* KPd2O3 (R-3m), neutral K vacancy, 24-atom cell: DFT-LDA (remark: doubtful) total magnetization of the cell 0.479 μ_B, maximum spin magnetic moment on a single atom 0.070 μ_B
* monoclinic Ga₂Se₃, Ge_{Ga} (site 1 of 2), 8.33% Ge: GGA-PBEsol (remark: doubtful) total magnetization of the cell 0.094 μ_B, maximum spin magnetic moment on a single atom 0.011 μ_B
* Hf₂YLaO₇ (Imma), Hf_{La}⁰, 44-atom cell: GGA-PBEsol (remark: doubtful) total magnetization of the cell 0.112 μ_B, maximum spin magnetic moment on a single atom 0.009 μ_B
* ordered In₀.₅Ga₀.₅Se (P6̄m2), Cd_{Ga}, 1 in 8: r2SCAN+rVV10 (remark: doubtful: the moment doesn't fit the electron count, so bands are partly filled on this k-mesh) total magnetization of the cell 0.527 μ_B, maximum spin magnetic moment on a single atom 0.036 μ_B
* zinc-blende AlP (F4̄3m), V_{Al}⁰, 32-atom cell: DFT-LDA (remark: doubtful: the moment doesn't fit the electron count, so bands are partly filled on this k-mesh) total magnetization of the cell 1.889 μ_B, maximum spin magnetic moment on a single atom 0.370 μ_B
* ordered Sc₀.₅In₀.₅N (R3̄m), Zr_{In}, under +1.6% of biaxial strain in the (0001) plane ({111} on the underlying cubic axes), 1 in 7: r²SCAN (remark: doubtful) total magnetization of the cell 0.001 μ_B, maximum spin magnetic moment on a single atom 0.000 μ_B
* B2 CsCl, Fᵢ⁰, 32-atom cell: GGA-PBEsol total magnetization of the cell 1 μ_B, maximum spin magnetic moment on a single atom 0.362 μ_B
* wurtzite LiBr (P63mc), neutral Br interstitial, 36-atom cell: GGA-PBEsol total magnetization of the cell 1 μ_B, maximum spin magnetic moment on a single atom 0.294 μ_B
* inverse spinel Ga₂MgO₄ (Imma), Zn_{Ga} (4-fold site), 1 in 16: GGA-PBE (remark: doubtful: the moment doesn't fit the electron count, so bands are partly filled on this k-mesh) total magnetization of the cell 0.850 μ_B, maximum spin magnetic moment on a single atom 0.113 μ_B
* xenotime YPO₄, V_{Y}⁰, 36-atom cell: r²SCAN total magnetization of the cell 3 μ_B, maximum spin magnetic moment on a single atom 0.414 μ_B
* LiSr3SbO6 (R-3c), Mn substituting for Li, 1 in 4: GGA-PBE (remark: doubtful: the moment doesn't fit the electron count, so bands are partly filled on this k-mesh) total magnetization of the cell 4.561 μ_B, maximum spin magnetic moment on a single atom 4.005 μ_B
* SrLi₂GeS₄ (I4̄2m), Cl_{S}, under +0.8% of biaxial strain in the (001) plane, 25% Cl: LDA (VWN) (remark: doubtful: the moment doesn't fit the electron count, so bands are partly filled on this k-mesh) total magnetization of the cell 0.847 μ_B, maximum spin magnetic moment on a single atom 0.170 μ_B
* In3GaO6 (R3), Pb substituting for Ga, 1 in 4: GGA-PBE (remark: doubtful) total magnetization of the cell 0.437 μ_B, maximum spin magnetic moment on a single atom 0.089 μ_B
* Ga₂NP (P3m1), V_{P}⁰ (site 1 of 2), 32-atom cell: HSE (remark: doubtful) total magnetization of the cell 0.994 μ_B
* Mg₂AsI (R3m), V_{As}⁰, 28-atom cell: DFT-LDA (remark: doubtful: a missing or small moment may come from starting with too little spin, or none) total magnetization of the cell 0.000 μ_B, maximum spin magnetic moment on a single atom 0.000 μ_B
* WSeTe, V_{W}⁰ in a sheet, 36-atom cell: GGA-PBEsol (remark: doubtful: the moment doesn't fit the electron count, so bands are partly filled on this k-mesh) total magnetization of the cell 2.111 μ_B, maximum spin magnetic moment on a single atom 0.130 μ_B